Simulation summary

Compound; Space group; Method; Result
AgRu(SO₄)₂; C2/m; HSE06 hybrid DFT; calculated lowest direct bandgap 2.39 eV
Zr₆Ni₂₀P₁₃; P6̄; r2SCAN meta-GGA; density of electronic states at ε_F 0.46 per eV per atom